{"compound": "K2HgO2", "space_group": "#139", "method": "BLYP", "formation energy [eV per atom]": -1.30}
{"compound": "Ta2Ga3Ag3", "space_group": "#115", "method": "MACE-MPA-0 (machine-learned potential)", "formation energy [eV per atom]": 0.26}